Calculated properties

VMoO₅ in P4/n, substitutional K impurity at the Mo site (K_Mo), 1/4 substitution by r2SCAN-L (remark: doubtful: it includes the strain energy of another functional's geometry) => energy of substitution 4.1 eV
Zr₂ZnN in P6₃/mmc by r2SCAN+SOC => N(E) within ~0.4 eV of E_F 0.455 states/eV per atom
Mn₄Ru₄Rh₄SiGe₃ in P4̄3m by r²SCAN => N(E) within ~0.4 eV of E_F 0.466 states/eV per atom, spin polarization near the Fermi level 87.35 %, largest atomic spin magnetic moment 3.756 Bohr magnetons
Mg₃CdZnS₃Se₂ in Cm by DFT-LDA (remark: doubtful: it includes the strain energy of another functional's geometry) => enthalpy of formation -1.1 eV/atom
MgTiCu₄ in F4̄3m, substitutional Zr impurity at the Ti site (ZrTi), 1/4 substitution by r2SCAN+SOC => N(E) within ~0.4 eV of E_F 0.580 states/eV per atom
W₂Si₃C₅ in Imm2 by OFR2 => N(E) within ~0.4 eV of E_F 0.342 states/eV per atom
HfSnO₄(010) in P2/c, slab thickness = 11.5 Å by GGA-PBEsol => surface energy σ 1.5 J m⁻²
CaAuZn₃(100) in I4mm, slab thickness = 8.1 Å by r²SCAN => N(E) within ~0.2 eV of E_F 0.442 states/eV per atom
LiDySe₂ in R3̄m by GGA-PBEsol => atomic volume 22 Å^3/atom
ordered Cd₀.₂₅Mg₀.₇₅Te in Pmm2 by GGA-PBEsol => atomic volume 34 Å^3/atom
SrPb3 in Pm-3m by optB88-vdW => N(E) within ~0.4 eV of E_F 0.463 states/eV per atom
Zr₃Ga₅(110) in Cmcm, slab thickness = 11.0 Å by HSE => calculated energy gap 0.0 eV